| compound | space group | theory | d<sub>min</sub>(Ca–first shell) [Å] | longest Ca bond length in the first coordination shell [Å] |
|---|---|---|---|---|
| Ca<sub>2</sub>ZnCd<sub>3</sub>Ga<sub>2</sub>Al<sub>2</sub> | No. 5 | DFT (r2SCAN) | 3.234 | 3.735 |
| Ca<sub>2</sub>MgN<sub>2</sub> | No. 12 | hybrid DFT (HSE06) | 2.324 | 3.029 |
| Cs<sub>2</sub>BaCaZnSe<sub>4</sub> | No. 8 | DFT (r2SCAN) | 2.757 | 2.794 |